Crystal	Symmetry	Theory	Formation energy [eV/atom]
Gd2Mo3O12	C2/c	r²SCAN	-2.7
Mn2FeH5	P4/nmm	r²SCAN	0.0
CaDy2Ta2WN6	C2221	r²SCAN	-1.5
YBiO3	R3c	HSE	-2.4
CaSi<sub>4</sub>(CN<sub>2</sub>)<sub>3</sub>N<sub>4</sub>	P2	PBE0	-0.7
Zr3Te4	R3m	r²SCAN+rVV10	-1.0
tin sesquiselenide	Pnma	r²SCAN+rVV10	-0.5
NiZnAl4	P4/mmm	r²SCAN	-0.3
YTa2NbO6	Cmcm	r²SCAN	-3.0
CuNi<sub>3</sub>O<sub>4</sub> (copper nickel oxide)	I4/mcm	r²SCAN+U	-1.1
SnGe	F-43m	r²SCAN	0.0
Mo3O3N	P63/m	GGA-PBEsol	-1.4
Mo<sub>3</sub>AlGe<sub>4</sub>Si	C2	r²SCAN	-0.2
La2IrO6	P21/c	r²SCAN	-2.5
Ca<sub>3</sub>Hf<sub>2</sub>O<sub>7</sub> (calcium hafnium oxide)	Cmc2<sub>1</sub>	HSE	-3.4
Ti3Ta4W12Ru4Os4Sn3	Amm2	r²SCAN	-0.3